Calculated properties

Q: What does PBEsol+SOC give for Tl2VF6 in Fm-3m (-0.8% uniaxial strain along [111]) (remark: doubtful: the average over energy may be far from the value at the Fermi level itself, and can even change the other way)?
A: The electronic density of states near the Fermi level (within about 0.2 eV) is 0.865 states/eV per atom.

Task: estimate the optPBE-vdW result for orthorhombic TaWMo2N4 in Amm2, #38.
Answer: electronic density of states near the Fermi level (within about 0.2 eV) 0.436 states/eV per atom